SrLaC4 [Imma] by r2SCAN, for the best-conducting or the mean polarisation → photon energy for an interband contribution of 1 to the imaginary permittivity (light polarized along the best-conducting direction or polarization-averaged) 2.50 eV, lowest plasmon energy (best-conducting or mean polarization) 2.17 eV